Crystal, Space group, Case, Method, Remark, Result, observed
Zn4SnGeO8, C2/m, -, rigid-ion Morse (force field), -, frequency of the lowest Γ-point optical mode (negative values denote imaginary frequencies) 111.8 cm⁻¹, -
S1 Se2 Te3 Zn6, Pmm2, -, LDA, -, hole effective mass m_h* harmonically averaged over directions 0.205 mₑ, -
Co1 Cu2 Mn1 Te4, P-42m, -, PBEsol+DMFT, -, largest screened d-shell local moment in the paramagnetic phase 3.482 Bohr magnetons; instantaneous d-shell moment (maximum over sites) 3.671 Bohr magnetons, -
Au5 Zn1, P-62m, -, AM05, -, cell volume per atom 17 Å3/atom, -
AgAl2S4, P-42m, -, r²SCAN+D4, -, density of states within about 0.2 eV of the Fermi energy 0.593 states/eV per atom, -
Cl6 Mn2 Pb1, P-31m, -, PBEsol, -, cell parameter a 6.447 Å; length of lattice vector c 6.178 Å; mass density 3.956 g/cc; average nearest-neighbor distance 2.537 Å; distance from manganese to the closest atom in its first coordination shell 2.494 Å; maximum first-shell bond length around manganese 2.494 Å, -
YCr4C4, I4/m, -, SevenNet-0 (machine-learned potential), -, cell volume per atom 11 Å3/atom, -
LiMgPtAs, F-43m, -, MACE-MPA-0 (machine-learned potential), -, formation enthalpy -0.6 eV atom⁻¹, -
CuPtO3, R-3, -, LDA, doubtful: it includes the strain energy of another functional's geometry, formation enthalpy -0.8 eV atom⁻¹, -
zinc(II) sulfide, P6_3mc, +2.25% axial strain in the [1-100] direction, r²SCAN, -, hole effective mass m_h* harmonically averaged over directions 0.553 mₑ; strain energy E_s 3.088 meV atom⁻¹; uniaxial stress (tension positive) 2.314 GPa, unstrained ZnS (phase not stated): hole mass 0.59 m_e
Ag2 Al1, Cmmm, +1% axial strain in the [010] direction, SevenNet-l3i5 (machine-learned potential), doubtful: it relaxed to a cell whose proportions differ from the given one's by over 8%, cell volume per atom 17 Å3/atom, -
Se4 Zr5, I4/m, -2% axial strain in the [110] direction, r²SCAN, -, cell volume per atom 22 Å3/atom, -
CdGa2, I4/mmm, -, LDA, -, formation enthalpy 0.1 eV atom⁻¹, -
Al1 Fe1 O3, R3c, -, HSE06, not the ground state, net magnetic moment μ 1.0 Bohr magnetons per atom, "Al1 Fe1 O3 (orthorhombic, Pna21): saturation moment per atom 0.08 μB (powder, approximate, spontaneous magnetization per Fe)"
Ni5 Pt3, I-4m2, -, HSE06, doubtful: the cell isn't fully relaxed, cell volume per atom 13 Å3/atom, -
Br1 Cs2 F6 Fe1, I4/mmm, +2.4% axial strain in the [110] direction, PBEsol, -, cell volume per atom 20 Å3/atom, -